## CaZn2Sb2 (Amm2), Si substituting for Sb (8-fold site), 1 in 12
r²SCAN results
substitution energy: 1.1 eV

## SrAu$_2$Zn$_2$ (I4/mmm), Cd on the Zn site, x_Cd = 25%
BEEF-vdW results
density of states within about 0.4 eV of the Fermi level: 0.419 states/eV per atom